Relaxed structures from a DFT study of the Ga vacancy at the Sb core of the 30° Shockley partial in GaSb (F-43m)

They can include metastable forms and reference structures, such as a clean host or a free molecule. Learned potentials proposed many of the starting structures, and made any amorphous part.

The defect in the dipole's cell (Ga287Sb288, charge -1), relaxed in r2SCAN:
575
Lattice="23.1983 -21.2788 1.0439 21.9976 21.2788 -0.9209 0 0 17.3492" pbc="T T T"
Sb 13.516 10.179 -0.384
Ga 31.073 11.073 -0.32
Sb 18.599 6.635 -0.195
Sb 26.127 6.622 -0.164
Ga 21.109 7.508 -0.162
Ga 28.622 7.505 -0.223
Sb 21.083 10.163 -0.174
Sb 28.59 10.156 -0.23
Ga 23.589 11.042 -0.171
Ga 16.04 11.053 -0.245
Sb 16.071 13.718 -0.215
Ga 26.091 14.585 -0.163
Sb 23.702 3.083 -0.078
Ga 18.656 3.98 -0.126
Ga 26.196 3.97 -0.105
Sb 23.592 13.697 -0.131
Ga 18.595 14.595 -0.14
Sb 26.122 17.233 -0.078
Sb 18.666 17.254 -0.048
Ga 21.191 18.152 -0.019
Sb 13.952 -0.466 0.146
Ga 23.817 0.429 0.051
Ga 16.41 0.453 0.058
Ga 14.004 -3.125 0.284
Ga 29.063 -3.097 0.266
Sb 31.694 -7.504 0.438
Sb 34.229 -3.874 0.436
Ga 11.592 -6.791 0.489
Ga 34.212 -6.562 0.539
Sb 11.59 -4.176 0.496
Sb 9.07 -7.576 0.63
Ga 6.612 -3.137 0.709
Ga 36.778 -3.035 0.934
Sb 6.86 -0.529 1.011
Ga 4.382 0.441 1.145
Sb 44.612 -0.462 1.202
Ga 42.134 0.449 1.258
Sb 4.64 3.095 1.349
Sb 36.943 -0.39 1.414
Ga 7.232 3.868 1.547
Sb 7.217 6.571 1.531
Ga 37.322 4.059 1.626
Sb 37.358 6.698 1.658
Ga 9.726 7.495 1.711
Sb 10.07 -0.538 1.808
Sb 34.836 3.221 1.827
Ga 32.36 7.57 1.796
Sb 32.338 10.209 1.82
Ga 12.257 11.1 1.758
Sb 12.324 3.063 1.877
Sb 14.803 6.636 1.868
Sb 29.886 6.636 1.936
Sb 17.309 10.176 1.938
Ga 27.338 11.038 1.948
Ga 14.831 3.972 1.951
Ga 29.946 3.981 2.005
Sb 22.369 6.623 2.016
Ga 17.319 7.515 1.957
Ga 24.871 7.502 2.006
Sb 24.839 10.155 1.995
Ga 19.824 11.052 1.991
Sb 19.841 13.711 2.032
Sb 27.332 13.686 1.984
Ga 22.351 14.596 2.049
Sb 32.521 -0.433 2.131
Sb 19.931 3.092 2.067
Sb 27.46 3.088 2.066
Ga 22.434 3.968 2.078
Sb 22.412 17.252 2.141
Ga 24.918 18.16 2.124
Sb 25.124 -0.456 2.209
Ga 12.54 0.421 2.217
Ga 20.074 0.442 2.236
Ga 27.617 0.434 2.168
Sb 17.581 -0.445 2.278
Sb 20.28 -18.165 2.391
Ga 22.792 -17.277 2.366
Sb 22.85 -14.618 2.441
Ga 22.829 -6.644 2.441
Sb 22.764 -3.989 2.367
Ga 17.731 -3.099 2.384
Ga 25.267 -3.109 2.374
Ga 17.854 -13.707 2.498
Ga 25.366 -13.742 2.464
Sb 17.854 -11.057 2.518
Sb 25.379 -11.078 2.484
Ga 20.354 -10.177 2.476
Ga 27.895 -10.197 2.532
Sb 20.326 -7.523 2.452
Sb 27.88 -7.534 2.498
Ga 15.302 -6.646 2.523
Sb 15.247 -3.993 2.462
Sb 30.352 -3.979 2.479
Ga 10.256 -3.11 2.546
Ga 32.863 -3.051 2.532
Ga 30.395 -6.64 2.58
Sb 32.946 -11.1 2.691
Ga 12.844 -10.205 2.652
Sb 12.821 -7.562 2.676
Sb 35.479 -7.497 2.743
Ga 34.814 0.707 2.662
Ga 7.817 -6.687 2.812
Sb 7.804 -4.053 2.882
Ga 38.012 -6.651 2.986
Sb 38.07 -3.989 3.076
Ga 40.621 -3.125 3.173
Sb 3.091 -0.458 3.265
Ga 0.613 0.451 3.296
Sb 40.899 -0.47 3.41
Ga 38.431 0.397 3.512
Sb 8.48 2.776 3.67
Sb 38.547 3.088 3.736
Ga 36.113 7.567 3.844
Ga 10.883 3.911 3.943
Sb 11.011 6.597 3.906
Ga 33.628 4.173 3.987
Sb 33.591 6.781 3.977
Ga 13.515 7.517 4.011
Sb 13.524 10.195 3.956
Ga 31.089 11.066 4.013
Sb 18.59 6.629 4.143
Ga 28.633 7.519 4.111
Sb 28.596 10.17 4.106
Ga 16.042 11.07 4.094
Sb 16.065 13.735 4.128
Sb 16.13 3.097 4.16
Sb 31.209 3.093 4.157
Ga 18.647 3.97 4.215
Ga 26.2 3.969 4.23
Sb 26.139 6.624 4.171
Ga 21.102 7.505 4.177
Sb 21.083 10.163 4.162
Ga 23.589 11.049 4.166
Sb 23.603 13.706 4.204
Ga 18.588 14.602 4.205
Ga 26.104 14.603 4.165
Ga 31.277 0.411 4.31
Sb 23.708 3.086 4.256
Sb 18.647 17.259 4.303
Sb 26.175 17.258 4.253
Ga 21.167 18.155 4.323
Sb 21.379 -0.45 4.389
Sb 28.805 -0.455 4.391
Ga 16.227 0.448 4.398
Ga 23.868 0.434 4.37
Sb 24.028 -18.166 4.529
Sb 19.005 -3.988 4.55
Ga 21.498 -3.103 4.524
Sb 13.708 -0.464 4.483
Ga 19.033 -17.273 4.577
Ga 26.567 -17.297 4.561
Sb 19.093 -14.614 4.647
Sb 26.621 -14.628 4.632
Ga 21.596 -13.73 4.615
Sb 21.605 -11.07 4.641
Ga 24.114 -10.19 4.645
Sb 24.09 -7.531 4.62
Ga 19.069 -6.641 4.621
Sb 26.542 -3.998 4.567
Ga 13.965 -3.107 4.617
Ga 29.049 -3.101 4.61
Ga 29.148 -13.743 4.699
Sb 29.166 -11.072 4.713
Ga 16.604 -10.175 4.695
Sb 16.574 -7.526 4.676
Ga 26.602 -6.655 4.65
Sb 14.116 -11.078 4.785
Ga 31.689 -10.18 4.833
Sb 31.7 -7.501 4.774
Ga 11.522 -6.604 4.813
Sb 11.464 -3.928 4.785
Sb 34.249 -3.876 4.771
Ga 34.221 -6.563 4.873
Sb 9.061 -7.564 4.96
Sb 7.009 -0.333 4.967
Ga 6.64 -2.987 5.081
Ga 36.82 -3.077 5.25
Ga 34.902 0.701 5.175
Ga 4.514 0.414 5.4
Sb 44.53 -0.456 5.563
Ga 42.05 0.448 5.643
Sb 37.186 -0.459 5.696
Sb 4.648 3.1 5.667
Ga 7.218 3.988 5.658
Sb 7.205 6.65 5.833
Ga 37.35 4.062 5.919
Sb 37.368 6.7 5.988
Ga 9.73 7.511 6.028
Sb 34.878 3.2 6.075
Ga 12.259 11.107 6.096
Sb 12.303 3.047 6.171
Sb 14.796 6.624 6.208
Ga 32.355 7.579 6.18
Sb 32.337 10.216 6.176
Ga 14.823 3.954 6.297
Ga 29.938 3.985 6.305
Sb 22.372 6.624 6.35
Sb 29.88 6.641 6.274
Ga 17.314 7.507 6.297
Ga 24.874 7.503 6.337
Sb 17.307 10.17 6.271
Sb 24.84 10.157 6.329
Ga 19.823 11.046 6.328
Ga 27.338 11.04 6.286
Sb 27.325 13.691 6.322
Sb 32.747 -0.376 6.412
Sb 19.937 3.092 6.399
Sb 27.454 3.088 6.406
Ga 22.439 3.969 6.413
Sb 19.845 13.705 6.365
Ga 22.354 14.596 6.38
Ga 24.919 18.159 6.428
Sb 17.606 -0.45 6.531
Ga 20.094 0.441 6.525
Ga 27.57 0.433 6.55
Sb 22.414 17.252 6.468
Sb 25.091 -0.459 6.574
Sb 20.261 -18.165 6.733
Ga 22.774 -17.27 6.702
Sb 22.761 -3.99 6.708
Ga 17.733 -3.101 6.702
Ga 25.263 -3.112 6.714
Ga 12.528 0.436 6.727
Sb 22.842 -14.612 6.779
Ga 17.862 -13.703 6.828
Ga 25.359 -13.73 6.792
Sb 25.379 -11.068 6.818
Ga 20.356 -10.177 6.814
Sb 20.325 -7.523 6.794
Sb 27.89 -7.521 6.835
Ga 15.307 -6.654 6.843
Ga 22.827 -6.645 6.782
Sb 15.25 -4.002 6.769
Sb 30.376 -3.956 6.81
Sb 17.857 -11.054 6.855
Ga 12.843 -10.204 6.947
Ga 27.897 -10.187 6.869
Sb 12.82 -7.561 6.924
Ga 30.409 -6.623 6.913
Ga 32.893 -3.013 6.855
Sb 32.949 -11.088 7.032
Sb 35.475 -7.492 7.087
Ga 7.809 -6.684 7.143
Ga 10.292 -3.224 7.093
Sb 7.797 -4.04 7.207
Ga 38.005 -6.645 7.338
Sb 38.05 -3.981 7.444
Ga 7.84 0.465 7.389
Ga 40.594 -3.111 7.524
Sb 3.109 -0.452 7.502
Ga 0.644 0.456 7.582
Sb 10.238 -0.635 7.711
Sb 40.775 -0.448 7.805
Ga 38.288 0.488 7.949
Sb 8.381 3.069 7.905
Sb 38.517 3.147 8.088
Sb 10.982 6.574 8.239
Ga 36.112 7.569 8.175
Ga 10.957 3.879 8.27
Ga 33.645 4.008 8.298
Sb 33.628 6.665 8.3
Ga 13.501 7.5 8.345
Sb 13.515 10.181 8.291
Ga 31.07 11.079 8.347
Sb 28.59 10.158 8.442
Ga 16.04 11.054 8.429
Sb 16.162 3.091 8.492
Sb 31.177 3.121 8.484
Ga 18.663 3.982 8.549
Sb 18.602 6.637 8.479
Sb 26.127 6.623 8.51
Ga 21.112 7.511 8.513
Ga 28.622 7.505 8.45
Sb 21.086 10.167 8.5
Ga 23.592 11.047 8.504
Sb 16.07 13.719 8.46
Sb 23.594 13.703 8.542
Ga 18.593 14.596 8.535
Ga 26.093 14.594 8.505
Ga 31.404 0.477 8.556
Sb 23.703 3.082 8.595
Ga 26.197 3.97 8.569
Sb 26.123 17.249 8.584
Sb 18.66 17.255 8.626
Sb 21.325 -0.452 8.734
Sb 28.909 -0.446 8.69
Ga 23.817 0.428 8.72
Ga 16.438 0.451 8.716
Ga 21.182 18.155 8.651
Sb 13.992 -0.476 8.784
Sb 24.029 -18.16 8.852
Ga 19.027 -17.266 8.921
Ga 26.56 -17.271 8.855
Sb 18.99 -3.987 8.884
Sb 26.552 -3.988 8.903
Ga 21.486 -3.104 8.861
Ga 29.063 -3.097 8.941
Sb 19.086 -14.608 8.988
Sb 26.614 -14.61 8.962
Ga 21.591 -13.726 8.955
Ga 29.141 -13.736 9.031
Sb 21.607 -11.067 8.98
Ga 16.594 -10.182 9.032
Ga 24.116 -10.187 8.983
Sb 16.561 -7.53 9.012
Sb 24.097 -7.528 8.957
Ga 19.057 -6.642 8.958
Ga 26.609 -6.648 8.987
Ga 14.021 -3.136 8.952
Sb 14.094 -11.06 9.115
Sb 29.164 -11.066 9.054
Sb 31.695 -7.496 9.116
Ga 11.601 -6.812 9.149
Sb 11.61 -4.2 9.136
Sb 34.231 -3.871 9.113
Ga 31.686 -10.175 9.172
Ga 34.214 -6.558 9.215
Sb 9.068 -7.566 9.286
Ga 6.611 -3.116 9.416
Ga 36.781 -3.032 9.61
Sb 6.652 -0.441 9.581
Ga 4.217 0.472 9.746
Sb 44.596 -0.458 9.87
Ga 42.126 0.449 9.935
Sb 4.575 3.117 10
Sb 36.953 -0.388 10.095
Ga 7.137 3.977 10.066
Sb 7.186 6.643 10.176
Ga 37.323 4.061 10.3
Sb 37.357 6.701 10.332
Ga 9.722 7.496 10.372
Ga 12.257 11.099 10.432
Sb 12.354 3.049 10.503
Sb 34.837 3.222 10.503
Sb 14.808 6.636 10.539
Ga 32.36 7.566 10.465
Sb 32.34 10.204 10.484
Sb 10.353 -0.666 10.641
Ga 14.859 3.974 10.623
Sb 29.886 6.635 10.609
Ga 17.324 7.516 10.632
Sb 17.31 10.176 10.611
Ga 27.34 11.038 10.621
Sb 19.937 3.091 10.74
Sb 27.46 3.086 10.74
Ga 29.945 3.979 10.679
Sb 22.372 6.623 10.691
Ga 24.873 7.503 10.681
Sb 24.842 10.157 10.668
Ga 19.825 11.052 10.666
Sb 19.841 13.711 10.706
Sb 27.333 13.688 10.652
Ga 22.352 14.594 10.722
Sb 32.525 -0.432 10.807
Ga 27.614 0.432 10.841
Ga 22.438 3.969 10.752
Sb 22.405 17.251 10.812
Ga 24.912 18.149 10.783
Sb 25.12 -0.458 10.883
Sb 17.602 -0.45 10.941
Ga 12.723 0.439 10.904
Ga 20.087 0.441 10.906
Ga 22.78 -17.269 11.032
Sb 22.762 -3.99 11.041
Ga 25.266 -3.111 11.05
Sb 20.273 -18.164 11.064
Sb 22.843 -14.612 11.115
Ga 25.357 -13.73 11.131
Sb 20.325 -7.524 11.127
Ga 22.828 -6.646 11.117
Sb 15.265 -4.006 11.129
Ga 17.745 -3.103 11.055
Ga 17.856 -13.707 11.173
Sb 17.854 -11.057 11.192
Sb 25.375 -11.07 11.159
Ga 20.355 -10.178 11.151
Ga 27.891 -10.19 11.21
Sb 27.879 -7.529 11.176
Ga 15.311 -6.659 11.192
Sb 30.352 -3.976 11.155
Ga 10.33 -3.256 11.249
Ga 32.863 -3.05 11.208
Ga 12.85 -10.221 11.318
Sb 12.833 -7.583 11.335
Ga 30.394 -6.637 11.257
Ga 34.82 0.708 11.339
Sb 32.944 -11.098 11.368
Sb 35.479 -7.498 11.419
Ga 7.826 -6.708 11.481
Sb 7.836 -4.068 11.532
Ga 8.107 0.455 11.646
Ga 38.012 -6.651 11.663
Sb 38.071 -3.989 11.753
Ga 40.622 -3.123 11.85
Sb 3.043 -0.464 11.917
Ga 0.579 0.454 11.977
Sb 40.91 -0.47 12.097
Ga 38.439 0.398 12.198
Sb 8.437 3.062 12.231
Sb 38.547 3.091 12.414
Ga 36.112 7.567 12.521
Ga 11.004 3.878 12.606
Sb 10.996 6.573 12.575
Sb 33.59 6.783 12.65
Sb 13.517 10.181 12.63
Ga 33.628 4.175 12.661
Ga 13.513 7.5 12.683
Ga 31.094 11.049 12.68
Sb 16.145 3.091 12.835
Sb 31.209 3.094 12.832
Sb 18.595 6.63 12.817
Sb 26.138 6.622 12.845
Ga 28.632 7.517 12.784
Sb 21.085 10.164 12.836
Sb 28.597 10.166 12.779
Ga 23.592 11.047 12.842
Ga 16.039 11.062 12.769
Sb 16.063 13.729 12.803
Ga 26.11 14.589 12.842
Sb 23.707 3.084 12.931
Ga 18.657 3.973 12.889
Ga 26.199 3.967 12.904
Ga 21.106 7.507 12.851
Sb 23.604 13.705 12.877
Ga 18.588 14.599 12.88
Sb 26.161 17.246 12.917
Ga 23.865 0.432 13.046
Ga 31.276 0.412 12.984
Sb 18.649 17.258 12.98
Ga 21.172 18.154 12.998
Sb 21.377 -0.452 13.068
Sb 28.803 -0.454 13.065
Ga 16.292 0.444 13.081
Sb 24.011 -18.162 13.199
Ga 26.539 -17.27 13.221
Sb 19.006 -3.99 13.227
Sb 26.54 -3.999 13.245
Ga 21.499 -3.105 13.2
Sb 13.801 -0.479 13.172
Ga 19.034 -17.272 13.254
Sb 19.092 -14.614 13.326
Sb 26.606 -14.611 13.307
Ga 21.596 -13.73 13.295
Sb 21.604 -11.07 13.32
Ga 24.113 -10.192 13.326
Sb 24.089 -7.533 13.299
Ga 26.601 -6.657 13.331
Ga 19.07 -6.643 13.297
Ga 14.006 -3.128 13.293
Ga 29.047 -3.1 13.286
Ga 29.134 -13.738 13.381
Sb 29.163 -11.069 13.394
Ga 16.604 -10.177 13.371
Sb 16.575 -7.528 13.354
Sb 31.699 -7.502 13.45
Sb 34.248 -3.877 13.446
Sb 14.115 -11.077 13.463
Ga 31.687 -10.182 13.51
Ga 11.552 -6.666 13.49
Ga 34.22 -6.564 13.548
Sb 11.527 -4.005 13.48
Sb 9.075 -7.588 13.626
Ga 6.67 -3.145 13.751
Ga 36.82 -3.078 13.926
Sb 6.901 -0.483 13.851
Ga 34.901 0.704 13.853
Ga 4.42 0.447 14.028
Sb 44.553 -0.461 14.266
Ga 42.064 0.446 14.339
Sb 4.614 3.103 14.33
Sb 37.185 -0.459 14.375
Ga 7.168 3.954 14.421
Sb 7.202 6.626 14.506
Ga 37.349 4.065 14.597
Sb 37.366 6.702 14.667
Ga 9.731 7.491 14.713
Sb 34.877 3.203 14.751
Ga 12.256 11.099 14.771
Sb 12.319 3.031 14.87
Sb 14.797 6.622 14.884
Sb 29.88 6.641 14.949
Ga 32.354 7.578 14.855
Sb 17.308 10.17 14.946
Sb 32.337 10.214 14.853
Ga 14.838 3.954 14.968
Ga 29.936 3.985 14.979
Sb 22.372 6.621 15.025
Ga 17.316 7.507 14.97
Ga 24.873 7.5 15.012
Sb 24.839 10.152 15.005
Ga 19.825 11.047 15.002
Ga 27.336 11.032 14.961
Sb 19.849 13.706 15.04
Sb 27.325 13.678 15
Sb 32.745 -0.376 15.086
Sb 19.938 3.09 15.077
Sb 27.453 3.088 15.081
Ga 22.439 3.967 15.089
Ga 22.361 14.597 15.056
Sb 22.427 17.255 15.143
Ga 24.941 18.156 15.11
Sb 17.614 -0.452 15.233
Ga 20.099 0.44 15.213
Ga 27.568 0.433 15.225
Sb 25.088 -0.459 15.251
Sb 20.264 -18.166 15.412
Ga 22.778 -17.276 15.386
Sb 22.759 -3.991 15.386
Ga 17.74 -3.103 15.385
Ga 25.261 -3.111 15.391
Ga 12.579 0.416 15.374
Sb 22.844 -14.617 15.462
Ga 17.861 -13.703 15.506
Ga 25.361 -13.735 15.484
Sb 17.854 -11.053 15.534
Sb 25.38 -11.072 15.501
Ga 20.355 -10.177 15.492
Sb 20.323 -7.523 15.472
Sb 27.891 -7.529 15.515
Ga 15.31 -6.656 15.525
Ga 22.825 -6.646 15.459
Sb 15.259 -4.004 15.463
Sb 30.375 -3.957 15.485
Ga 32.891 -3.013 15.529
Ga 12.845 -10.211 15.632
Ga 27.901 -10.198 15.558
Sb 12.827 -7.57 15.624
Ga 30.407 -6.625 15.589
Sb 32.946 -11.103 15.704
Ga 10.315 -3.285 15.744
Sb 35.473 -7.499 15.76
Ga 7.824 -6.741 15.818
Sb 7.827 -4.114 15.893
Ga 38.003 -6.649 16.013
Sb 38.05 -3.984 16.119
Ga 7.936 0.436 16.146
Ga 40.595 -3.114 16.201
Sb 3.209 -0.466 16.223
Sb 10.307 -0.694 16.265
Ga 0.702 0.441 16.29
Sb 40.774 -0.451 16.485
Ga 38.287 0.488 16.626
Sb 8.399 3.047 16.621
Sb 38.519 3.147 16.764
Sb 10.983 6.568 16.921
Ga 36.11 7.571 16.855
Ga 10.977 3.871 16.976
Ga 33.643 4.011 16.974
Sb 33.626 6.669 16.978
Ga 13.501 7.499 17.023
Ga 31.402 0.478 17.23
Sb 16.152 3.092 17.176
Sb 31.175 3.122 17.159
Sb 21.326 -0.451 17.419
Sb 28.908 -0.446 17.363
Sb 24.044 -18.172 17.535
Ga 21.485 -3.103 17.54
Ga 19.03 -17.268 17.599
Ga 26.576 -17.296 17.571
Sb 26.628 -14.632 17.647
Ga 21.593 -13.728 17.635
Sb 24.097 -7.529 17.633
Ga 19.055 -6.64 17.637
Sb 18.99 -3.985 17.568
Sb 26.551 -3.989 17.577
Sb 19.087 -14.609 17.664
Ga 29.165 -13.782 17.741
Sb 21.608 -11.069 17.657
Sb 29.172 -11.099 17.737
Ga 16.592 -10.179 17.711
Ga 24.117 -10.189 17.663
Sb 16.558 -7.527 17.697
Ga 26.609 -6.648 17.662
Sb 14.093 -11.058 17.801
Ga 31.687 -10.185 17.847
